Simulation summary

| Compound | Case | Theory | Remark | Average QTAIM (Bader) charge of the interlayer O atoms [e] | Nearest-neighbour O–W spacing (minimum) [Å] |
|---|---|---|---|---|---|
| metal-to-metal interface of bcc W(001) with an interfacial O dose of 3.3 × 10¹⁴ at/cm² | stack given from the bottom upwards, close-packed rows aligned | r²SCAN | an idealized interface | -1.23 | 2.04 |